crystal & space group & case & theory & remark & result \\
\hline
Co$_7$Ir & Fm-3m & in the unit cell of IrRh$_7$ & HISS & - & calculated band gap 0.00 eV \\
InY$_5$N$_6$ & P2/m & +0.8% (010) biaxial strain & HSE06 & - & calculated smallest valence-to-conduction band gap at the same k-point 1.619 eV; energy relative to the unstrained structure 2.089 meV per atom; avg. in-plane stress (+ = tension) 2.912 GPa \\
Ni$_3$C & R-3c & +2% [11-20] uniaxial strain & MACE-MPA-0 (machine-learned potential) & without LO-TO splitting & highest optical phonon frequency at Γ 614 1/cm \\
LaRh2B2O & I4/mmm & - & HSE06 & - & average volume per atom 12.5 Å³ per atom \\
K$_3$GeSe$_3$ & C2/m & -3.6% (010) biaxial strain & r2SCAN & - & energy relative to the unstrained structure 12.62 meV per atom; avg. in-plane stress (+ = tension) -1.885 GPa \\
Pb3Hf2O7 & I4/mmm & on the lattice of Ba3Hf2O7 & r2SCAN & without LO-TO splitting & highest optical phonon frequency at Γ 623 1/cm \\
Lu$_2$S$_2$Te & Immm & - & HSE06 & - & calculated band gap 2.47 eV \\
ZrAlSiN & P6$_3$mc & in the unit cell of AlTiSiN & MS2 & doubtful: the average over energy may be far from the value at the Fermi level itself, and can even change the other way & electronic density of states near the Fermi level (within about 0.2 eV) 0.519 states/eV per atom \\